First-principles data

crystal & case & functional & remark & result \\
\hline
α-quartz SiO$_2$(0001) (9.7 geminal silanols per nm²) with adsorbed ZrCl$_4$ & undissociated, 0.70 molecules/nm² & r2SCAN+rVV10 & - & shortest bond from adsorbate Zr to surface O 2.33 Å; shortest hydrogen bond (O-H···Cl, from the surface's H to the acceptor) 2.41 Å; largest change in Zr-Cl bond length on adsorption 0.134 Å \\
ZrCl$_4$ on am-Al$_2$O$_3$ with a surface OH concentration of 7.2×10¹⁴ cm⁻² & undissociated, 0.90 molecules/nm² & r2SCAN+rVV10 & one small patch, and a learned potential made the glass; the surface is metastable, as it has a lower form; a bond of the surface opens & shortest bond from adsorbate Zr to surface O 2.23 Å; shortest bond from adsorbate Cl to surface Al 2.35 Å; shortest hydrogen bond (O-H···Cl, from the surface's H to the acceptor) 2.51 Å; largest change in Zr-Cl bond length on adsorption 0.306 Å \\